Q: What does r2SCAN+SOC give for ordered AgIn0.5Al0.5SSe (space group P1, #1) (remark: doubtful: it includes the strain energy of another functional's geometry)?
A: The energy of formation is -0.7 eV per atom.

Q: What does LDA give for WPtS3Se (space group P3m1, #156) (remark: doubtful: it includes the strain energy of another functional's geometry)?
A: The energy of formation is -0.5 eV per atom.

Task: estimate the LDA result for Ba2Cd2As2O (space group I4/mmm, #139) (remark: doubtful: it includes the strain energy of another functional's geometry).
Answer: energy of formation -1.1 eV per atom

Task: estimate the GGA-PBEsol result for ordered In0.25Al0.75P0.75As0.25 (space group P3m1, #156).
Answer: energy of formation -0.4 eV per atom

Q: What does HSE give for MoSi5Ge6 (space group P3m1, #156)?
A: The energy of formation is 0.3 eV per atom.

Q: What does r2SCAN+D3(BJ) give for YInGe2O7 (space group C2, #5)?
A: The energy of formation is -2.4 eV per atom.

Q: What does r²SCAN give for ordered Sn0.5Ge0.1Si0.4 (space group Imm2, #44)?
A: The energy of formation is 0.1 eV per atom.

Task: estimate the r2SCAN+D3(BJ) result for MgV2Cl6 (space group C2/m) (remark: not the ground state).
Answer: energy of formation -1.9 eV per atom

Q: What does SCAN give for MgZrF6 (space group Fm-3m)?
A: The energy of formation is -4.0 eV per atom.

Q: What does r²SCAN give for ordered Zn0.2Cd0.8S0.2Se0.8 (space group Imm2, #44)?
A: The energy of formation is -0.8 eV per atom.

Q: What does HSE give for Zn2CdGe3As6 (space group C2, #5)?
A: The energy of formation is -0.2 eV per atom.

Task: estimate the r²SCAN result for Rb2CaCd2O4 (space group C2/m, #12).
Answer: energy of formation -1.7 eV per atom